BiLa₂Te in I4₁/amd, #141, (101) surface plane, film thickness 11.6 Å / HSE06 hybrid DFT / calculated band gap 0.0 eV
TiRhPtZn in I-4m2 / r2SCAN+SOC / calculated band gap 0.0 eV